First-principles data

calcium lead zirconium oxide (CaPbZr2O6) [No. 44] | PBEsol | hole mass (harmonic mean over directions) 1.780 m_e | highest zone-centre vibration of the computed cell 769.3 cm⁻¹
SeAs2O6F2 [P-3] | LDA | hole mass (harmonic mean over directions) 2.751 m_e
potassium indium bromide (KIn3Br4) [No. 65] | PBEsol (remark: doubtful) | hole mass (harmonic mean over directions) 0.235 m_e
ordered In0.5Ga0.125Al0.375P [No. 115] | r2SCAN | hole mass (harmonic mean over directions) 0.268 m_e
BaAsBS4 [C2/m] | WC (remark: doubtful) | hole mass (harmonic mean over directions) 1.355 m_e
barium strontium sulfide (Ba2SrS3) [No. 164] | r2SCAN | hole mass (harmonic mean over directions) 0.608 m_e
Hf2SnS2Se4 [No. 156] | vdW-DF-cx | hole mass (harmonic mean over directions) 0.268 m_e
ordered BeCd2Se0.5Te2.5 [No. 156] | r2SCAN | hole mass (harmonic mean over directions) 0.302 m_e
Sr4AsP11 [P1] | r2SCAN+D4+SOC (remark: doubtful) | hole mass (harmonic mean over directions) 0.848 m_e
TiSiO4 [No. 13] | r2SCAN (remark: doubtful) | hole mass (harmonic mean over directions) 1.662 m_e
ordered KSeTe0.5S0.5P [No. 1] | PBEsol | hole mass (harmonic mean over directions) 1.109 m_e | shear modulus (Hill average) 4.18 GPa | Young's modulus (Hill average) 10.91 GPa | highest zone-centre vibration of the computed cell 555.4 cm⁻¹ | Poisson's ratio (Hill average) 0.306 | longitudinal speed of sound in a polycrystal 2.250 km/s
magnesium cadmium zinc telluride (MgCd2Zn3Te6) [No. 156] | r2SCAN+D3(BJ)-ATM | hole mass (harmonic mean over directions) 0.337 m_e